First-principles data

## Ga2In4LuY (Pmm2), +3% isotropic strain within the (001) plane
GGA-PBEsol results
density of states within about 0.2 eV of the Fermi level: 0.422 states/eV per atom
energy relative to the unstrained cell: 13.16 meV/atom
mean in-plane stress, positive in tension: 3.280 GPa

## bcc In
PBE+D3 results
density of states within about 0.2 eV of the Fermi level: 0.498 states/eV per atom
mean Fermi velocity: 14.01 10⁵ m/s

## N2VZr (R-3m), at 6 gigapascals
r²SCAN results
density of states within about 0.2 eV of the Fermi level: 0.471 states/eV per atom
mean Fermi velocity: 4.413 10⁵ m/s

## fluorite-type PtGa2 (Fm-3m), -0.8% biaxial strain in the (001) plane
vdW-DF-cx results
density of states within about 0.2 eV of the Fermi level: 0.409 states/eV per atom
mean Fermi velocity: 10.04 10⁵ m/s
energy relative to the unstrained cell: 0.421 meV/atom
mean in-plane stress, positive in tension: -0.566 GPa

## α-OSn (P4/nmm), -1.5% isotropic strain within the (001) plane
PBEsol+D3(BJ) results
density of states within about 0.2 eV of the Fermi level: 0.063 states/eV per atom

## Co2PdFe (P21/m), -2.25% biaxial strain in the (001) plane
r²SCAN results
density of states within about 0.2 eV of the Fermi level: 0.816 states/eV per atom
spin polarisation near the Fermi level: -69.36 %
largest spin moment on one atom: 2.899 μB

## AlLaNbO6Pb (F-43m), under biaxial strain of -4.5% in the (001) plane, other dimensions fixed
GGA-PBE results
density of states within about 0.2 eV of the Fermi level: 0.467 states/eV per atom
energy relative to the unstrained cell: 72.33 meV/atom
mean in-plane stress, positive in tension: -23.78 GPa

## CdLa2O6Si (P4/mmm), lattice parameters set to La2NiSiO6 values
optB88-vdW results
remark: doubtful
density of states within about 0.2 eV of the Fermi level: 0.122 states/eV per atom

## ordered Hf0.25Zr0.25Ti0.5Si (Pmmm), at 12 gigapascals
vdW-DF-C09 results
density of states within about 0.2 eV of the Fermi level: 0.484 states/eV per atom

## GeIn2MnTe5 (P3m1)
LDA results
density of states within about 0.2 eV of the Fermi level: 0.462 states/eV per atom
spin polarisation near the Fermi level: 6.84 %
largest spin moment on one atom: 3.728 μB

## ordered Zr2In0.5Al0.5C (P-6m2)
MS2 results
density of states within about 0.2 eV of the Fermi level: 0.297 states/eV per atom

## ordered W0.5Mo0.5 (Imma), -2.4% strain applied along the [010] axis
WC results
density of states within about 0.2 eV of the Fermi level: 0.520 states/eV per atom

## CrN5NbW3 (P3m1), under biaxial strain of -1.5% in the (0001) plane, other dimensions fixed
GGA-PBEsol results
density of states within about 0.2 eV of the Fermi level: 0.544 states/eV per atom
spin polarisation near the Fermi level: 11.76 %

## ordered Hf0.4Zr0.2Ti0.4N (R3m), +1.5% isotropic strain within the (0001) plane
LDA results
density of states within about 0.2 eV of the Fermi level: 0.343 states/eV per atom
energy relative to the unstrained cell: 7.410 meV/atom
mean in-plane stress, positive in tension: 7.473 GPa

## AgAu2In2 (P3m1)
PBE+D3(BJ) results
remark: doubtful
density of states within about 0.2 eV of the Fermi level: 0.332 states/eV per atom

## HfO6Ta2 (P-3m1)
GGA-PBE results
density of states within about 0.2 eV of the Fermi level: 0.330 states/eV per atom

## Sn (Pm-3m), at 2 gigapascals
WC results
density of states within about 0.2 eV of the Fermi level: 0.535 states/eV per atom
mean Fermi velocity: 13.56 10⁵ m/s

## infinite-layer CaCoO2 (P4/mmm), +1% strain applied along the [100] axis
PW91 results
density of states within about 0.2 eV of the Fermi level: 0.772 states/eV per atom
mean Fermi velocity: 2.679 10⁵ m/s
spin polarisation near the Fermi level: -73.83 %
largest spin moment on one atom: 1.671 μB

## Al4CuRh (P4/mmm)
GGA-PBE results
remark: doubtful: the k-mesh, or the interpolation on it, may be too coarse
density of states within about 0.2 eV of the Fermi level: 0.470 states/eV per atom

## CGe4HfSi4 (R3m)
GGA-PBEsol results
density of states within about 0.2 eV of the Fermi level: 0.498 states/eV per atom

## PbSi5Sn2 (Cmm2), lattice parameters set to Sn2GeSi5 values
LDA results
density of states within about 0.2 eV of the Fermi level: 0.059 states/eV per atom

## ordered Ba0.5Sr0.5RuO3 (Amm2), under biaxial strain of +2.4% in the (001) plane, other dimensions fixed
revTPSS results
density of states within about 0.2 eV of the Fermi level: 0.611 states/eV per atom

## vacancy-ordered double perovskite Cs2WCl6 (Fm-3m)
GGA-PBE results
density of states within about 0.2 eV of the Fermi level: 1.476 states/eV per atom
shear modulus (Hill average): 4.14 GPa
Young's modulus (Hill average): 10.69 GPa
elastic constant C11: 12.95 GPa
elastic constant C12: 6.32 GPa
elastic constant C44: 4.80 GPa

## Co2GaAl (P4/mmm), -0.8% biaxial strain in the (100) plane
r²SCAN results
density of states within about 0.2 eV of the Fermi level: 0.464 states/eV per atom
mean Fermi velocity: 2.524 10⁵ m/s